[r2SCAN+D3(BJ)] Ca3MgCu2 [P4/mmm], +1% biaxial strain in the (100) plane: density of states within about 0.2 eV of the Fermi level = 0.783 states/eV per atom, energy relative to the unstrained cell = 1.010 meV/atom, mean in-plane stress, positive in tension = 0.622 GPa
[PBEsol+DMFT] RuCuAl2 [Fm-3m, no. 225]: largest lasting moment of a d shell in the paramagnet = 0.068 μB, largest instantaneous moment of a d shell = 1.351 μB, mass enhancement of the quasiparticles = 1.094
[GGA-PBEsol] Sn3Ge4 [R-3m, no. 166]: bulk modulus = 54 GPa
[r²SCAN] AuAlS2 [P2/c, no. 13]: hole mass (harmonic mean over directions) = 0.379 m_e